Calculations on the recoil ejection of Br from the surface of Si(111), with one H on each top Si atom, then modified (H replaced by Br: 7.8 per nm²) (kick along the outward normal to the Br atom, which has 1 Br-Si bond to the surface and is outermost, 1.15 nm² cell at 0 K) with r²SCAN molecular dynamics (remark: this method missed its lab check on differences between elements' cohesive energies; from the kinematics of one elastic head-on hit from behind, so not a sputtering threshold) yield a minimum He ion energy to give the threshold recoil of 25.2 eV, a minimum Ne ion energy to give the threshold recoil of 7.12 eV, a minimum Ar ion energy to give the threshold recoil of 5.16 eV, a minimum Kr ion energy to give the threshold recoil of 4.59 eV, a minimum Xe ion energy to give the threshold recoil of 4.87 eV and a minimum electron energy to give the threshold recoil of 146 keV.